We ran revTPSS on monoclinic Ti₄Hf₄C₅ [C2/m, monoclinic] and found that its electronic DOS in a window of about ±0.4 eV centered on the Fermi energy is 0.460 states/eV per atom.

When neutral Ti on the Ta site in monoclinic TaNb₂TiC₄ [P2/m, monoclinic] (calculated in a cell of 32 atoms) is calculated with optB86b-vdW, the electronic DOS in a window of about ±0.4 eV centered on the Fermi energy is 0.338 states/eV per atom.